We ran rev-vdW-DF2//r2SCAN+rVV10 on the ligand transfer F* + SiCl3(CH3) → Cl* + SiFCl2(CH3), which hands Cl to a top Ga atom (originally bonded to 5 F) on fivefold site of GaF3(01-12) (2.01 nm² cell) (remark: not checked against measurements) and found that its adsorption energy of the reactant in the initial state, negative when bound is -0.70 eV and its reaction energy to the adsorbed products, referenced to the separated reactants, excluding desorption is -1.11 eV.
When the reaction O-AlEt2* + O3 → O-AlEt(OOOEt)* (oxidant's insertion; following O-H* + AlEt3 → O-AlEt2* + C2H6; the grafted Al is bonded to one O and one OH of the surface) on hydroxylated (101) surface of α-cristobalite SiO2, 4.9 OH nm⁻², all single silanols (1.63 nm² cell) is calculated with RPBE//r2SCAN+rVV10 (remark: not checked against measurements; an electron probably moves on adsorption; the surface has already gained unpaired spins), the ΔE_ads before reaction (negative if bound) is -0.86 eV.
We ran HSE06-D3(BJ)//r2SCAN+rVV10 on the reaction Zn(C2H5)2(g) + H* → ZnC2H5* + C2H6(g) (exchange with a surface group; the molecule's C atom bonds to the surface group's H atom, and the rest of the molecule stays on the surface) at a surface Ga atom on H-covered GaN(0001) surface (H on three top atoms in four, 1.05 nm² cell) (remark: not checked against measurements) and found that its ΔE_ads before reaction (negative if bound) is -1.27 eV and its reaction energy ΔE, separated reactants → separated products is -1.20 eV.
We ran r2SCAN+rVV10 on the ligand transfer F* + AlCl(CH3)2 → CH3* + AlFCl(CH3), which hands CH3 to a top Ca atom (originally bonded to 7 F) on CaF2(111) surface (1.52 nm² cell) (remark: not checked against measurements) and found that its adsorption energy of the reactant in the initial state, negative when bound is -1.84 eV and its overall reaction energy, separated reactants to separated products is 1.20 eV.
When the reaction Ga(CH3)3(g) + H* → Ga(CH3)2* + CH4(g) (exchange with a surface group; the molecule's C atom bonds to the surface group's H atom, and the rest of the molecule stays on the surface) at a surface In atom on H-covered InN(0001) surface (H on three top atoms in four, 1.30 nm² cell) is calculated with RPBE//r2SCAN+rVV10 (remark: not checked against measurements), the ΔE_ads before reaction (negative if bound) is 0.00 eV, the reaction energy ΔE, separated reactants → separated products is -0.92 eV, the reaction energy to the adsorbed product state, referenced to the separated reactants, before desorption is -0.82 eV and the E_des (product) is -0.09 eV.
We ran HSE06-D3(BJ)//r2SCAN+rVV10 on the etch step (*N)SiF3 + HCl(g) → *NH + SiClF3(g) (HCl breaking the last Si-N back bond; once the site has reacted with 2 HF) on a-Si3N4 (NH2 areal density = 4.3 nm⁻², NH areal density = 4.3 nm⁻²) (at the Si that starts bonded to F at 1.57, F at 1.58, F at 1.59 and N at 1.68 Å, whose 1.68 Å bond breaks, 1.16 nm² cell) (remark: not checked against measurements; a proton is already shared or passed in the adsorbed state; one patch of a glass that a learned potential made; one site of one small amorphous model; the reference surface relaxed to a lower form; the surface is metastable, as it has a lower form) and found that its energy of adsorption before reaction (negative = favourable) is -1.11 eV.
When the ligand transfer F* + SiBr4 → Br* + SiFBr3, which hands Br to a top Li atom (originally bonded to 5 F) on LiF(100) surface (1.18 nm² cell) is calculated with rev-vdW-DF2//r2SCAN+rVV10 (remark: not checked against measurements), the adsorption energy of the reactant in the initial state, negative when bound is -0.34 eV, the overall reaction energy, separated reactants to separated products is -0.07 eV, the reaction energy to the adsorbed products, referenced to the separated reactants, excluding desorption is -0.44 eV and the reaction energy of the product desorption step is 0.38 eV.
We ran HSE06-D3(BJ)//r2SCAN+rVV10 on the ligand transfer Cl* + Hacac → acac* + HCl, which hands acac to the added Co atom (originally bonded to 4 Cl) on CoCl2(10-14) surface with one added formula unit of CoCl2 (1.49 nm² cell) (remark: not checked against measurements) and found that its adsorption energy of the reactant in the initial state, negative when bound is -1.45 eV, its overall reaction energy, separated reactants to separated products is -0.61 eV, its reaction energy to the adsorbed products, referenced to the separated reactants, excluding desorption is -0.92 eV and its reaction energy of the product desorption step is 0.31 eV.